Simulation summary

α-cristobalite SiO2(101) with 4.9 Si-H per nm², etch step (*O)3SiH + HF(g) + NH3(g) → (*O)3SiF + H2(g) + NH3(g) (HF replacing H, with NH3 as the proton's relay), in-plane cell area of 1.63 nm² | r2SCAN+rVV10 (remark: the saddle covers only a later part of the step; charges from the smooth valence density) | partial charge (Bader) on the reacting silicon at the transition state: 3.20 e | partial charge (Bader) on the reacting fluorine at the transition state: -0.86 e | partial charge (Bader) on the reacting nitrogen at the transition state: -1.28 e